Calculated properties

[the Wannier-Mott model (on r2SCAN's masses and permittivity)] CaBeAsF in No. 129 (remark: by the Wannier-Mott model): S_1 exciton binding energy on the G₀W₀ band structure = 0.078 eV
[the Wannier-Mott model (on r2SCAN's masses and permittivity)] zinc-blende CdSe (remark: by the Wannier-Mott model): S_1 exciton binding energy on the G₀W₀ band structure = 0.0216 eV